{"compound": "O-vacancy defect near the interface of an amorphous SiO₂ film on amorphous InGaZnO₄ (model #2)", "system": "6.6 Å into the amorphous InGaZnO4 from interface 1, at a site bonded to 3 Ga + 1 In", "method": "hybrid DFT (HSE06)", "remark": "one site in one model; a metastable level; the glass itself may hold the carrier; this method missed its lab check; includes rebonding", "vertical charge transition level above the VBM of amorphous InGaZnO₄ (charge +1 → 0) [eV]": 3.01, "structural relaxation energy after vertical charging, q = +1 to q = 0 [eV]": 1.03, "vertical charge transition level above the VBM of amorphous InGaZnO₄ (charge 0 → +1) [eV]": 0.38, "structural relaxation energy after vertical charging, q = 0 to q = +1 [eV]": 1.60, "mass-weighted structural difference between the equilibrium geometries in charge states +1 and 0 [amu^½ Å]": 11.9}